First-principles data

r²SCAN run on hexagonal BaTiO3 (P63/mmc) finished: ρ_calc = 5.86 g/cc, E_compound − E_competing phases = 8 meV/atom, E_coh per atom = 6.44 eV/atom; vs observed: density 5.806 g/cm³ (hexagonal)
r²SCAN run on SrLa2Cu2O6 (I4/mmm, no. 139) finished: ρ_calc = 6.66 g/cc, E_compound − E_competing phases = 8 meV/atom, E_coh per atom = 5.66 eV/atom
r²SCAN run on Y2Ru3Si3 (P4/nmm, no. 129) finished: ρ_calc = 6.70 g/cc, E_compound − E_competing phases = 1 meV/atom, E_coh per atom = 6.08 eV/atom, DOS at the Fermi level = 0.46 per eV per atom
r2SCAN+U run on La2NiSnO6 (P2_1/c, no. 14) finished: ρ_calc = 7.07 g/cc, E_compound − E_competing phases = 4 meV/atom
r²SCAN run on Ba9BiV5O24 (Cm, no. 8) finished: ρ_calc = 5.43 g/cc, E_compound − E_competing phases = 23 meV/atom, E_coh per atom = 5.81 eV/atom
PBE0 run on Tl11CuPa4F32 (Pm) finished: ρ_calc = 6.65 g/cc, E_compound − E_competing phases = 16 meV/atom
r²SCAN run on BaNbW2N6 (P6_3/mcm, no. 193) finished: ρ_calc = 7.27 g/cc, E_compound − E_competing phases = 407 meV/atom, E_coh per atom = 5.75 eV/atom, DOS at the Fermi level = 0.43 per eV per atom
r²SCAN run on CuMg3AlS5 (R3m) finished: ρ_calc = 2.98 g/cc, E_compound − E_competing phases = 79 meV/atom, E_coh per atom = 4.05 eV/atom
r2SCAN+rVV10 run on RaHgTe2 (I4/mcm, no. 140) finished: ρ_calc = 7.07 g/cc, E_compound − E_competing phases = 32 meV/atom, E_coh per atom = 2.92 eV/atom
r²SCAN run on Hf3BO (Pnma, no. 62) finished: ρ_calc = 13.06 g/cc, E_compound − E_competing phases = -2 meV/atom, E_coh per atom = 7.11 eV/atom, DOS at the Fermi level = 0.26 per eV per atom
r2SCAN+U run on Sr3Fe2O6 (R-3c) finished: ρ_calc = 5.31 g/cc, E_compound − E_competing phases = 61 meV/atom
r2SCAN+rVV10 run on Li3AlSb2 (Cmce, no. 64) finished: ρ_calc = 3.60 g/cc, E_compound − E_competing phases = -23 meV/atom, E_coh per atom = 2.95 eV/atom
r²SCAN run on RaBa23Bi15O61(NO3) (R3m, no. 160) finished: ρ_calc = 6.58 g/cc, E_compound − E_competing phases = 114 meV/atom, E_coh per atom = 4.47 eV/atom
r2SCAN+rVV10 run on ScNbC2 (R-3m) finished: ρ_calc = 5.74 g/cc, E_compound − E_competing phases = -42 meV/atom, E_coh per atom = 7.38 eV/atom, DOS at the Fermi level = 0.13 per eV per atom
r²SCAN run on Mo5O2S8 (Cmcm, no. 63) finished: ρ_calc = 4.71 g/cc, E_compound − E_competing phases = 37 meV/atom, E_coh per atom = 5.00 eV/atom
r2SCAN+rVV10 run on Si4B2O11 (P-1, no. 2) finished: ρ_calc = 2.02 g/cc, E_compound − E_competing phases = 78 meV/atom, E_coh per atom = 6.56 eV/atom
r²SCAN run on Na2Mo3Se4 (P-1) finished: ρ_calc = 5.75 g/cc, E_compound − E_competing phases = -5 meV/atom, E_coh per atom = 4.10 eV/atom
r2SCAN+U run on AlTi15O32 (C2, no. 5) finished: ρ_calc = 3.82 g/cc
r²SCAN run on Bi5Nb2O12 (C2/m, no. 12) finished: ρ_calc = 8.32 g/cc, E_compound − E_competing phases = 111 meV/atom, E_coh per atom = 4.87 eV/atom
r2SCAN+U run on CuBO2 (I-42d, no. 122) finished: ρ_calc = 5.48 g/cc, E_compound − E_competing phases = 155 meV/atom
GGA-PBEsol run on fcc La finished: ρ_calc = 6.87 g/cc, E_compound − E_competing phases = 0 meV/atom, DOS at the Fermi level = 1.92 per eV per atom; vs observed: density 6.15 g/cm³ (fcc, 293 K)
r²SCAN run on BaSrZr2O6 (Pmc21) finished: ρ_calc = 5.80 g/cc, E_compound − E_competing phases = 12 meV/atom, E_coh per atom = 6.81 eV/atom
r2SCAN+rVV10 run on BaLaPdPt (Pmmn, no. 59) finished: ρ_calc = 8.85 g/cc, E_coh per atom = 5.11 eV/atom, DOS at the Fermi level = 0.656 per eV per atom
r²SCAN run on Zr6Si2B (P-62m, no. 189) finished: ρ_calc = 6.05 g/cc, E_compound − E_competing phases = 68 meV/atom, E_coh per atom = 6.18 eV/atom, DOS at the Fermi level = 0.80 per eV per atom